Task: estimate the PET-OMat-S+D3(BJ) (machine-learned potential) result for InGa$_4$PAs$_4$ in R3m.
Answer: polycrystalline shear modulus in the Voigt-Reuss-Hill approximation 34.98 GPa, Hill Young's modulus E$_H$ 89.03 GPa, elastic stiffness coefficient c$_{11}$ 116.7 GPa, elastic stiffness coefficient c$_{12}$ 41.20 GPa, elastic stiffness coefficient c$_{13}$ 34.61 GPa and elastic stiffness coefficient c$_{33}$ 133.6 GPa

Task: estimate the MACE-MPA-0 (machine-learned potential) result for Pt$_3$AgO$_6$ in Cmmm.
Answer: polycrystalline shear modulus in the Voigt-Reuss-Hill approximation 56.16 GPa, Hill Young's modulus E$_H$ 151.3 GPa, Poisson's ratio (Voigt–Reuss–Hill average) 0.347, aggregate compressional wave velocity V$_P$ 4.709 km/s, transverse wave speed c$_T$ in a polycrystalline solid 2.276 km/s and Debye temperature (elastic) 331.9 K

Q: What does PET-OMAD-S (machine-learned potential) give for Sr$_4$Zn$_8$SnGeSi$_6$ in I$\bar{4}$2m?
A: The polycrystalline shear modulus in the Voigt-Reuss-Hill approximation is 33.35 GPa, the Hill Young's modulus E$_H$ is 85.71 GPa, the highest phonon frequency at q = 0 for the cell used in the calculation is 354.2 1/cm, the enthalpy of mixing ΔH$_{mix}$ from the P$\bar{4}$m2 end members Sr$_2$Zn$_4$GeSi$_3$ and Sr$_2$Zn$_4$SnSi$_3$ is 0.957 meV atom⁻¹, the Poisson's ratio (Voigt–Reuss–Hill average) is 0.285 and the aggregate compressional wave velocity V$_P$ is 4.574 km/s.

Task: estimate the PET-OMat-S (machine-learned potential) result for MnFeAs in F$\bar{4}$3m.
Answer: polycrystalline shear modulus in the Voigt-Reuss-Hill approximation 64.05 GPa, Hill Young's modulus E$_H$ 171.3 GPa, elastic stiffness coefficient c$_{11}$ 250.7 GPa, elastic stiffness coefficient c$_{12}$ 137.3 GPa, elastic stiffness coefficient c$_{44}$ 69.51 GPa and Poisson's ratio (Voigt–Reuss–Hill average) 0.337

Task: estimate the rVV10 result for Ti2Pt2S6TeSe in P1.
Answer: polycrystalline shear modulus in the Voigt-Reuss-Hill approximation 22.76 GPa, Hill Young's modulus E$_H$ 57.73 GPa, highest phonon frequency at q = 0 for the cell used in the calculation 391.5 1/cm, enthalpy of mixing ΔH$_{mix}$ from the Cm end members TiPtS$_3$Se and TiPtS$_3$Te 0.079 meV atom⁻¹ and Poisson's ratio (Voigt–Reuss–Hill average) 0.268

Task: estimate the PET-OMat-S (machine-learned potential) result for Pd$_5$S in P$\bar{1}$.
Answer: polycrystalline shear modulus in the Voigt-Reuss-Hill approximation 40.86 GPa, Hill Young's modulus E$_H$ 112.1 GPa, Poisson's ratio (Voigt–Reuss–Hill average) 0.371, aggregate compressional wave velocity V$_P$ 4.402 km/s, transverse wave speed c$_T$ in a polycrystalline solid 1.991 km/s and Debye temperature (elastic) 270.1 K

Task: estimate the PET-OMAD-S (machine-learned potential) result for Sc$_2$HfZr$_3$Al$_6$ in Imm2.
Answer: polycrystalline shear modulus in the Voigt-Reuss-Hill approximation 50.39 GPa, Hill Young's modulus E$_H$ 127.9 GPa, highest phonon frequency at q = 0 for the cell used in the calculation 318.9 1/cm, enthalpy of mixing ΔH$_{mix}$ from the Imma end members ScZr$_2$Al$_3$ and ScHf$_2$Al$_3$ 1.255 meV atom⁻¹, Poisson's ratio (Voigt–Reuss–Hill average) 0.269 and aggregate compressional wave velocity V$_P$ 5.534 km/s

Q: What does DFT (PBEsol) give for CsHgInCl$_6$ in P312?
A: The polycrystalline shear modulus in the Voigt-Reuss-Hill approximation is 4.97 GPa, the Hill Young's modulus E$_H$ is 13.50 GPa, the elastic stiffness coefficient c$_{11}$ is 28.62 GPa, the elastic stiffness coefficient c$_{12}$ is 17.24 GPa and the elastic stiffness coefficient c$_{13}$ is 10.94 GPa.

Task: estimate the DFT (LDA) result for ZrTiNi$_2$Ge$_2$ in P$\bar{4}$m2.
Answer: polycrystalline shear modulus in the Voigt-Reuss-Hill approximation 90.77 GPa, Hill Young's modulus E$_H$ 230.3 GPa, Poisson's ratio (Voigt–Reuss–Hill average) 0.268, aggregate compressional wave velocity V$_P$ 6.266 km/s, transverse wave speed c$_T$ in a polycrystalline solid 3.526 km/s and Debye temperature (elastic) 471.2 K

Task: estimate the MEAM (force field) result for Co$_2$Pd$_3$ in R$\bar{3}$m.
Answer: polycrystalline shear modulus in the Voigt-Reuss-Hill approximation 67.74 GPa, Hill Young's modulus E$_H$ 184.0 GPa, elastic stiffness coefficient c$_{11}$ 314.3 GPa, elastic stiffness coefficient c$_{12}$ 165.6 GPa, elastic stiffness coefficient c$_{13}$ 158.6 GPa and elastic stiffness coefficient c$_{33}$ 349.4 GPa

Q: What does SevenNet-l3i5 (machine-learned potential) give for Bi$_3$GaO$_6$ in P2$_1$/c?
A: The polycrystalline shear modulus in the Voigt-Reuss-Hill approximation is 45.35 GPa, the Hill Young's modulus E$_H$ is 120.9 GPa, the Poisson's ratio (Voigt–Reuss–Hill average) is 0.333, the aggregate compressional wave velocity V$_P$ is 4.437 km/s, the transverse wave speed c$_T$ in a polycrystalline solid is 2.221 km/s and the Debye temperature (elastic) is 305.5 K.

Task: estimate the PET-OMat-S (machine-learned potential) result for SrCaPd2Ag2 in Imm2.
Answer: polycrystalline shear modulus in the Voigt-Reuss-Hill approximation 25.04 GPa, Hill Young's modulus E$_H$ 66.84 GPa, enthalpy of mixing ΔH$_{mix}$ from the Imma end members CaPdAg and SrPdAg 4.899 meV atom⁻¹, Poisson's ratio (Voigt–Reuss–Hill average) 0.335, aggregate compressional wave velocity V$_P$ 3.760 km/s and transverse wave speed c$_T$ in a polycrystalline solid 1.875 km/s

Task: estimate the PET-MAD-S 1.6 (machine-learned potential) result for Hf$_4$Bi$_3$Sb$_5$ in Fmm2.
Answer: polycrystalline shear modulus in the Voigt-Reuss-Hill approximation 34.15 GPa, Hill Young's modulus E$_H$ 90.64 GPa, highest phonon frequency at q = 0 for the cell used in the calculation 190.4 1/cm, enthalpy of mixing ΔH$_{mix}$ from the P4/nmm end members HfSb$_2$ and HfBi$_2$ 3.715 meV atom⁻¹, Poisson's ratio (Voigt–Reuss–Hill average) 0.327 and aggregate compressional wave velocity V$_P$ 3.523 km/s

Q: What does DFT (PBEsol) give for RhAsTe in P2$_1$3?
A: The polycrystalline shear modulus in the Voigt-Reuss-Hill approximation is 80.96 GPa, the Hill Young's modulus E$_H$ is 203.0 GPa, the elastic stiffness coefficient c$_{11}$ is 280.9 GPa, the elastic stiffness coefficient c$_{12}$ is 65.66 GPa, the elastic stiffness coefficient c$_{44}$ is 66.83 GPa and the Poisson's ratio (Voigt–Reuss–Hill average) is 0.254.

Q: What does SevenNet-0 (machine-learned potential) give for Sc$_3$InSi$_4$O$_{14}$ in R$\bar{3}$m?
A: The polycrystalline shear modulus in the Voigt-Reuss-Hill approximation is 126.2 GPa, the Hill Young's modulus E$_H$ is 322.6 GPa, the highest phonon frequency at q = 0 for the cell used in the calculation is 845.3 1/cm, the Poisson's ratio (Voigt–Reuss–Hill average) is 0.278, the aggregate compressional wave velocity V$_P$ is 9.400 km/s and the transverse wave speed c$_T$ in a polycrystalline solid is 5.210 km/s.

Q: What does PET-OMat-S (machine-learned potential) give for Ta5Nb2Ni6 in R-3m?
A: The polycrystalline shear modulus in the Voigt-Reuss-Hill approximation is 83.70 GPa, the Hill Young's modulus E$_H$ is 220.0 GPa, the elastic stiffness coefficient c$_{11}$ is 310.8 GPa, the elastic stiffness coefficient c$_{12}$ is 142.2 GPa, the elastic stiffness coefficient c$_{13}$ is 136.4 GPa and the elastic stiffness coefficient c$_{33}$ is 323.8 GPa.